[a mean-field microkinetic model on optB88-vdW//rev-vdW-DF2 (worse than guessing on published processes)] thermal ALD of PtSi on Si-terminated PtSi(011) (axes b < a < c) from Pt(CH3)3Cp, then SiH3CH3, doses: 10 Pa for 2 s then 100 Pa for 10 s, with 5 s purges (remark: this model missed its lab check; the model has no sink for the precursor's carbon, so any that stays limits growth; saturation is unsure, as dense layers rebuild the surface; no growth of PtSi, with solid C favoured; that may be false, as this functional puts deposition too far uphill): net GPC (Pt, 100 °C) = 0.00 atoms/nm², net GPC (Si, 100 °C) = 0.00 atoms/nm², net GPC (Pt, 200 °C) = 0.00 atoms/nm², net GPC (Si, 200 °C) = 0.00 atoms/nm², net GPC (Pt, 300 °C) = 0.00 atoms/nm², net GPC (Si, 300 °C) = 0.00 atoms/nm²